Simulation summary

Task: estimate the HSE06 result for Hf2RuZn [Fm-3m].
Answer: volume 17.6 Å³/atom

Q: What does optB88-vdW give for NiAs-type SnIr [P6_3/mmc] (+1.5% biaxial strain parallel to (11-20), zero out-of-plane strain)?
A: The lowest optical phonon at the zone centre (negative if imaginary) is 84.96 cm⁻¹.

Q: What does r2SCAN give for Ga2Te3 [R-3m] (on the lattice of In2Te3)?
A: The density of states within about 0.2 eV of the Fermi level is 0.441 states/eV per atom.

Task: estimate the PBEsol result for barium germanate [R-3] ((11-20) biaxial strain, ε = -0.5%).
Answer: energy relative to the unstrained cell 0.349 meV/atom and mean in-plane stress, positive in tension -0.800 GPa